Q: What does r2SCAN+rVV10 give for a free-standing (100) slab of monoclinic (P21/c) HfO<sub>2</sub> with 2 cation layers (no adsorbates) (remark: not checked against measurements; the k-mesh can miss a band edge)?
A: The ionisation energy (mean of both faces) is 7.64 eV, the electron affinity (mean of both faces) is 3.48 eV and the computed band gap (counting any surface states) is 4.16 eV.

Task: estimate the r2SCAN+rVV10 result for a free-standing (01-12) film of 8 cation layers cut from α (corundum, R-3c) Al2O3 (indexed on a 4.8 × 4.8 × 13.0 Å cell, with 1 × (O replaced by NH) on each face per 24 Å² cell) (remark: not checked against measurements; sensitive to the arrangement of H; the k-mesh can miss a band edge).
Answer: ionisation energy (mean of both faces) 5.79 eV, electron affinity (mean of both faces) 1.56 eV and computed band gap (counting any surface states) 4.22 eV

Q: What does one-shot HSE06 on r2SCAN+rVV10 orbitals and geometries give for a free-standing (0001) film of 2 cation layers cut from hexagonal (P-3m1) La2O3 (indices in the a, b, c = 3.9, 3.9, 6.1 Å setting, adsorbate-free) (remark: this method missed its lab check; the k-mesh can miss a band edge)?
A: The ionisation energy (from the bulk band edge, mean of both faces) is 6.76 eV.

Task: estimate the r2SCAN+rVV10 result for a substrate-free Hf<sub>0.5</sub>Zr<sub>0.5</sub>O<sub>2</sub> film with a thickness of 5 cation layers, cut parallel to the (111) plane of the polar Pca21 crystal (polar axis c, Hf and Zr in alternate planes, at -3% biaxial strain, with 1 × (OH⁻ added on the positive face and H⁺ added on the negative face) per 43 Å² cell) (remark: not checked against measurements; sensitive to the arrangement of H; the k-mesh can miss a band edge).
Answer: ionisation energy (polarization's positive face) 6.59 eV, ionisation energy (polarization's negative face) 6.53 eV, electron affinity (polarization's positive face) 2.15 eV, electron affinity (polarization's negative face) 2.09 eV and computed band gap (counting any surface states) 4.44 eV

Task: estimate the r2SCAN+rVV10 result for a freestanding ZrO<sub>2</sub> membrane with (110) faces and 6 cation layers, derived from the tetragonal P42/nmc polymorph (indices for (a, b, c) = (3.6, 3.6, 5.2) Å, substitutional NH on O sites, 2 per 26 Å² on each side) (remark: not checked against measurements; it may have no barrier to the lower form; sensitive to the arrangement of H; only metastable; the k-mesh can miss a band edge).
Answer: ionisation energy (mean of both faces) 5.67 eV, electron affinity (mean of both faces) 2.42 eV and computed band gap (counting any surface states) 3.25 eV

Task: estimate the r2SCAN+rVV10 result for a free-standing (001) slab of monoclinic (P21/c) HfO<sub>2</sub> with 6 cation layers (2×1 cell, bare, doped with 2 La for Hf and 1 O vacancy per 53 Å² cell, dopants in the second cation layer) (remark: not checked against measurements; the k-mesh can miss a band edge).
Answer: ionisation energy (face near the dopants) 6.31 eV, ionisation energy (far face) 7.41 eV, electron affinity (face near the dopants) 2.73 eV, electron affinity (far face) 3.82 eV and computed band gap (counting any surface states) 3.59 eV